* B-type Sc2O3 (C2/m): TASK theoretical widest gap near the Fermi level 4.741 eV, theoretical gap between filled and empty levels 4.741 eV; vs measured: Sc2O3 (Ia-3): band gap 6.0 eV (approximate)
* V3CrSnTe8 (R3m), neutral v_Te defect (next to 1 Cr, 1 Sn and 2 V), periodic cell with 26 atoms: r²SCAN mean outward shift of the defect site's first shell of neighbours -0.042 Å, largest shift of a host atom 0.499 Å
* Ca2YAg (110) surface (P4mm), 12.9 Å slab: GGA-PBEsol (remark: doubtful) density of states within about 0.2 eV of the Fermi level 1.137 states/eV per atom
* TiNi2Cu (110) surface (P4/mmm), 10.7 Å slab: GGA-PBEsol density of states within about 0.2 eV of the Fermi level 0.461 states/eV per atom
* cubic Laves phase NbCo2: vdW-DF3-opt1 density of states within about 0.4 eV of the Fermi level 1.530 states/eV per atom
* CsHO (Pnma): HSE theoretical widest gap near the Fermi level 5.251 eV, theoretical gap between filled and empty levels 5.251 eV
* CrPt6Au (P4/mmm), neutral H_i defect, periodic cell with 32 atoms: PBEsol+DMFT largest lasting moment of a d shell in the paramagnet 3.346 μB, largest instantaneous moment of a d shell 3.622 μB
* WRh5 (10-10) surface (P-62m), 16.3 Å slab: GGA-PBEsol work function 4.64 eV
* RuRh2 (I4/mmm), (001) surface, 11.3 Å film: GGA-PBEsol theoretical band gap 0.00 eV
* TiVSn2S8 (P2/m), atomically thin sheet, 2-layer slab: PBEsol+DMFT largest lasting moment of a d shell in the paramagnet 0.862 μB, largest instantaneous moment of a d shell 1.867 μB, mass enhancement of the quasiparticles 1.687
* Rb2CrCl4 (001) surface (I4/mmm), 7.9 Å slab: GGA-PBEsol net moment 0.57 μB/atom
* rock salt TaC, Bi_Ta defect, 1 out of 27: TM density of states within about 0.4 eV of the Fermi level 0.276 states/eV per atom
* NiCo2Ge2 (11-20) surface (P-6m2), 7.7 Å slab: r²SCAN (remark: not the ground state) theoretical band gap 0.00 eV
* Hf3BSe3 (P21/m), neutral Se vacancy (5-fold site), 28-atom cell: r²SCAN mean outward shift of the defect site's first shell of neighbours 0.030 Å, largest shift of a host atom 0.062 Å
* BaCo2N2, (101) slab, ca. 8 Å thick, in the ordered crystal's own setting: r²SCAN density of states within about 0.2 eV of the Fermi level 0.439 states/eV per atom
* La2Au3Al4Ge (P-4m2), neutral V_Al defect (site 2 of 3), periodic cell with 30 atoms: GGA-PBEsol density of states within about 0.4 eV of the Fermi level 0.476 states/eV per atom